Computed values

We ran DD-RSH-CAM on interstitial C in Zn4SeS3 [P-43m] (an ordered alloy) and found that its d_min(C–S), q = +4 is 1.70 Å, its d_min(C–S), q = +3 is 1.74 Å, its d_min(C–S), q = +2 is 1.51 Å, its d_min(C–S), q = +1 is 1.58 Å, its d_min(C–S), q = 0 is 1.65 Å and its d_min(C–S), q = -1 is 1.73 Å.